At the HSE06 hybrid DFT level, Rb3Cd2F7 in #139 shows a calculated energy band gap of 5.6 eV.